Simulation summary

Compound & Method & G$_{Hill}$ [GPa] & Young's modulus (Voigt–Reuss–Hill average) [GPa] & C11 [GPa] & C12 [GPa] & C44 [GPa] & Isotropic Poisson ratio (VRH) \\
\hline
full-Heusler HfPd$_{2}$In & PET-OMAD-S (machine-learned potential) & 40.21 & 110.8 & 172.5 & 139.6 & 71.95 & 0.377 \\